DFT results

## monoclinic Ge₆SeS₅ [Cm]
ωB97X results
calculated band gap: 3.63 eV

## tetragonal CsRb₂MnO₄ [I4̄]
HISS results
calculated band gap: 4.37 eV

## rhombohedral RbNbO₃ [R3m], cell parameters taken from KNbO₃
hybrid DFT (HSE06) results
calculated band gap: 3.86 eV

## Ba2IrO3 [Immm]
HSEsol results
calculated band gap: 0.00 eV

## tetragonal Rb₂SeI₄ [I4/mmm], cell parameters taken from K₂SeI₄
DSH results
calculated band gap: 3.25 eV

## tetragonal SrPd₂SiSb [I4mm]
hybrid DFT (HSE06) results
calculated band gap: 0.00 eV

## orthorhombic ScRhCuAu [Pmmm]
rev-vdW-DF2 results
calculated band gap: 0.00 eV

## Ti3Ir2NiGa2Al [Amm2]
hybrid DFT (HSE06) results
calculated band gap: 0.00 eV